| crystal | system | theory | remark | result |
|---|---|---|---|---|
| amorphous InGaZnO4 generated with a cooling rate of 270 K/ps | O atom (bonded to 1 In and 2 Ga; 2.46 Å from the defect) at an O vacancy holding one H (charge -1; as H on metal; the missing O was bonded to 2 In and 1 Ga; nearest metals Zn at 1.5 Å, In at 1.9 Å, Zn at 2.1 Å, Zn at 2.6 Å and Ga at 3.0 Å) | LAK on r2SCAN geometries | such values missed their lab check; a learned potential made the glass; metals trap two of the electrons, and in HSE06 such forms are almost never as stable as charge +1; includes a lasting rearrangement of the glass | C_Q (e²qQ/h) of ¹⁷O 4.29 MHz |
| amorphous In-Ga-Zn oxide (In:Ga:Zn = 5:1:3) | O atom (bonded to 3 In and 1 Zn at 1.94 to 2.31 Å), defect-free, quenched sample 4 | HSE06 on r2SCAN geometries | such values missed their lab check; a learned potential made the glass | C_Q (e²qQ/h) of ¹⁷O 2.79 MHz |
| amorphous indium gallium zinc oxide with an atomic ratio of In:Ga:Zn = 2:1:1 | O atom (bonded to 3 In at 2.09 to 2.22 Å), melt-quench model no. 5, without defects | LAK on r2SCAN geometries | such values missed their lab check; a learned potential made the glass | C_Q (e²qQ/h) of ¹⁷O 3.63 MHz |
| amorphous indium gallium zinc oxide with an atomic ratio of In:Ga:Zn = 3:1:2 | O atom (bonded to 3 In and 1 Ga; 3.97 Å from the defect) at an O vacancy (charge 0; the missing O was bonded to 3 In and 1 Zn; nearest metals Zn at 1.6 Å, In at 1.9 Å, In at 2.5 Å, In at 2.9 Å and In at 3.1 Å) | DFT (r2SCAN) | such values missed their lab check; a learned potential made the glass; it may ionize in a larger cell | C_Q (e²qQ/h) of ¹⁷O 2.46 MHz; EFG asymmetry parameter η 0.82 |
| amorphous indium gallium zinc oxide with an atomic ratio of In:Ga:Zn = 1:2:1 | O atom (bonded to 2 Ga and 1 Zn at 1.83 to 1.90 Å), melt-quench model no. 4, without defects | DFT (r2SCAN) | such values missed their lab check; a learned potential made the glass | C_Q (e²qQ/h) of ¹⁷O 5.57 MHz; EFG asymmetry parameter η 0.21 |
| a-GaZnO (Ga:Zn = 1:2) | O atom (bonded to 1 Ga and 2 Zn; 3.24 Å from the defect) at an O vacancy holding one H (charge +1; as H on metal; the missing O was bonded to 2 Ga and 2 Zn; nearest metals Ga at 1.7 Å, Zn at 2.5 Å, Zn at 2.7 Å, Zn at 3.4 Å and Ga at 3.6 Å) | DFT (r2SCAN) | such values missed their lab check; a learned potential made the glass; includes a lasting rearrangement of the glass | C_Q (e²qQ/h) of ¹⁷O 2.75 MHz; EFG asymmetry parameter η 0.22 |
| amorphous In-Ga-Zn oxide (In:Ga:Zn = 1:3:6) | O atom (bonded to 1 Ga and 2 Zn; 2.80 Å from the defect) at an O vacancy (charge +2; the missing O was bonded to 1 Ga and 3 Zn; nearest metals Zn at 1.9 Å, Zn at 2.4 Å, Ga at 2.8 Å, Zn at 3.0 Å and Zn at 3.1 Å) | DFT (r2SCAN) | such values missed their lab check; a learned potential made the glass | C_Q (e²qQ/h) of ¹⁷O 4.35 MHz; EFG asymmetry parameter η 0.63 |
| amorphous In-Ga oxide (In:Ga = 1:1) | O atom (bonded to 2 In and 1 Ga; 3.32 Å from the defect) at an O vacancy (charge +2; the missing O was bonded to 4 In; nearest metals In at 2.1 Å, In at 2.2 Å, In at 2.5 Å, In at 2.7 Å and Ga at 3.7 Å) | LAK on r2SCAN geometries | such values missed their lab check; a learned potential made the glass | C_Q (e²qQ/h) of ¹⁷O 4.27 MHz |
| amorphous indium gallium zinc oxide with an atomic ratio of In:Ga:Zn = 5:1:6 | O atom (bonded to 4 In; 2.74 Å from the defect) at interstitial H (charge -1; as H on metal; nearest metals Zn at 1.7 Å, In at 2.0 Å, In at 2.8 Å, In at 3.0 Å and Zn at 3.1 Å) | LAK on r2SCAN geometries | such values missed their lab check; a learned potential made the glass; usually not the lowest form at this charge | C_Q (e²qQ/h) of ¹⁷O 1.67 MHz |
| a-InZnO (In:Zn = 1:3) | O atom (bonded to 2 In and 2 Zn; 2.71 Å from the defect) at interstitial H (charge -1; as H on metal; nearest metals In at 2.0 Å, In at 2.1 Å, Zn at 2.4 Å, Zn at 2.6 Å and Zn at 2.7 Å) | LAK on r2SCAN geometries | such values missed their lab check; a learned potential made the glass; usually not the lowest form at this charge | C_Q (e²qQ/h) of ¹⁷O -1.26 MHz |
| a-InGaO (In:Ga = 3:1) | O atom (bonded to 3 In; 2.85 Å from the defect) at interstitial H (charge +1; as a hydroxyl; nearest metals Ga at 2.4 Å, In at 2.5 Å, Ga at 2.5 Å, In at 2.5 Å and In at 2.6 Å) | LAK on r2SCAN geometries | such values missed their lab check; a learned potential made the glass; the structure isn't a minimum in HSE06 | C_Q (e²qQ/h) of ¹⁷O 5.74 MHz |
| amorphous indium gallium zinc oxide with an atomic ratio of In:Ga:Zn = 1:3:2 | O atom (bonded to 1 In, 1 Ga and 2 Zn at 1.93 to 2.32 Å), melt-quench model no. 1, without defects | LAK on r2SCAN geometries | such values missed their lab check; a learned potential made the glass | C_Q (e²qQ/h) of ¹⁷O -4.17 MHz |